Formula, Space group, Theory, Volume [Å^3/atom]
Sr₂AgO₂Br, R3̄m, PET-MAD-S 1.6 (machine-learned potential), 23.2
Ta5Mo, P4/mmm, HSE06 hybrid DFT, 17.6